Calculations on chlorine at the Σ9 (221)[1-10] symmetric tilt grain boundary in bcc molybdenum (one Mo atom replaced by solute per 0.89 nm² of GB, 1.9 Å from the boundary plane) with r²SCAN (remark: this method missed its lab check) yield a segregation energy relative to a substitutional site in bulk Mo (negative = favorable segregation) of -2.31 eV.